Sr2RhGa [R3m, No. 160] by r²SCAN+rVV10 → nearest-neighbour bond length d(Rh–Ga) 2.47 Å, nearest-neighbour bond length d(Sr–Rh) 3.24 Å, nearest-neighbour bond length d(Sr–Ga) 3.25 Å
Sc3Ni [Immm] by r2SCAN → nearest-neighbour bond length d(Sc–Ni) 2.59 Å
CrMn4Rh10Ga5 [R-3m, No. 166] by r2SCAN → nearest-neighbour bond length d(Cr–Rh) 2.56 Å, nearest-neighbour bond length d(Rh–Ga) 2.58 Å, nearest-neighbour bond length d(Mn–Rh) 2.60 Å
SrZrWO6 [P-31c, No. 163] by r2SCAN → nearest-neighbour bond length d(W–O) 1.92 Å, nearest-neighbour bond length d(Zr–O) 2.09 Å, nearest-neighbour bond length d(Sr–O) 2.55 Å
Cs2ZrBr2F4 [I4/mmm] by r²SCAN+rVV10 → nearest-neighbour bond length d(Zr–F) 2.00 Å, nearest-neighbour bond length d(Zr–Br) 2.66 Å, nearest-neighbour bond length d(Cs–F) 3.42 Å
Pt4AuP [C2/c] by r2SCAN → nearest-neighbour bond length d(Pt–P) 2.27 Å, nearest-neighbour bond length d(Pt–Au) 2.81 Å
LaRu2AlC [Cmcm] by r2SCAN → nearest-neighbour bond length d(Ru–C) 1.87 Å, nearest-neighbour bond length d(Ru–Al) 2.57 Å, nearest-neighbour bond length d(La–C) 2.81 Å
HfMo2 [I4/mmm, No. 139] by r2SCAN → closest Mo–Mo contact distance 2.68 Å, nearest-neighbour bond length d(Hf–Mo) 2.90 Å
Ti2IrPt [P4/mmm, No. 123] by r2SCAN → nearest-neighbour bond length d(Ti–Ir) 2.74 Å, nearest-neighbour bond length d(Ti–Pt) 2.74 Å
TaZn3 [Pm-3m, No. 221] by r2SCAN → nearest-neighbour bond length d(Ta–Zn) 2.75 Å
ZrMnP [P21/m] by r2SCAN → nearest-neighbour bond length d(Mn–P) 2.39 Å, nearest-neighbour bond length d(Zr–P) 2.68 Å
MgIr3 [Imm2, No. 44] by r2SCAN → nearest-neighbour bond length d(Mg–Ir) 2.65 Å